## Ba2PtAl2 [R-3m]
optB86b-vdW results
density of states within about 0.2 eV of the Fermi level: 1.016 states/eV per atom

## ordered Ge0.25Si0.75 [No. 148], +1% (0001) biaxial strain
GFN1-xTB (tight binding) results
density of states within about 0.2 eV of the Fermi level: 0.132 states/eV per atom
energy relative to the unstrained cell: 1.648 meV/atom
mean in-plane stress, positive in tension: 1.275 GPa

## Pd5Ti [No. 65]
DFT-PBEsol results
density of states within about 0.2 eV of the Fermi level: 0.579 states/eV per atom
shear modulus (Hill average): 78.35 GPa
Young's modulus (Hill average): 208.3 GPa
Poisson's ratio (Hill average): 0.329
longitudinal speed of sound in a polycrystal: 5.273 km/s
transverse speed of sound in a polycrystal: 2.661 km/s

## Sn2Si3C3 [No. 6], -0.5% (100) biaxial strain
optB88-vdW results
density of states within about 0.2 eV of the Fermi level: 0.188 states/eV per atom

## MnCr2Ti [No. 216]
HISS results
density of states within about 0.2 eV of the Fermi level: 0.748 states/eV per atom
mean Fermi velocity: 4.039 10⁵ m/s

## NbZrHfTe6 [No. 156], +1.6% equibiaxial strain in (0001), other strain components zero
HSE03 results
density of states within about 0.2 eV of the Fermi level: 0.376 states/eV per atom

## MoIr5 [Cmmm], at 16 GPa
DFT-HSE06 results
density of states within about 0.2 eV of the Fermi level: 0.479 states/eV per atom

## SnCu2BeTe4 [No. 121]
r²SCAN+SOC results
density of states within about 0.2 eV of the Fermi level: 0.089 states/eV per atom

## PtNb2 [No. 140]
DFT (LDA) results
density of states within about 0.2 eV of the Fermi level: 0.967 states/eV per atom

## ordered Ge0.5Si2.5C [No. 38]
DFT (LDA) results
density of states within about 0.2 eV of the Fermi level: 0.141 states/eV per atom

## ordered Zr0.2Ti0.8C [No. 87], in the TaTi4C5 lattice
DFT (LDA) results
density of states within about 0.2 eV of the Fermi level: 0.150 states/eV per atom

## ZrPd3 [Pm-3m]
DFT-r2SCAN results
density of states within about 0.2 eV of the Fermi level: 0.415 states/eV per atom
mean Fermi velocity: 2.568 10⁵ m/s
Drude plasma energy (mean over directions): 2.616 eV
resistivity times mean free path, ρλ (mean over directions): 38.91 10⁻¹⁶ Ω m²